Simulation summary

Compound; Space group; System; Theory; Remark; Result
Lu1 N3 W1; P21/m; -; GGA-PBEsol; -; "hole effective mass (harmonic mean over directions) 0.689 m₀; Hill shear modulus 44.66 GPa; VRH Young's modulus 114.2 GPa; Poisson's ratio from the Hill-averaged bulk and shear moduli 0.279; speed of sound (longitudinal, polycrystalline) 4.003 km s⁻¹"
Cd2Br3Cl3; C2; at 1.5 GPa; r²SCAN; -; total (electronic + ionic) dielectric constant 8
Al6 Ga1 In1 N8; P3m1; -; GGA-PBEsol; without LO-TO splitting; top zone-centre optical mode 847 cm⁻¹
BeCd4Se2Te3; Cm; -; HSE; without LO-TO splitting; top zone-centre optical mode 476 cm⁻¹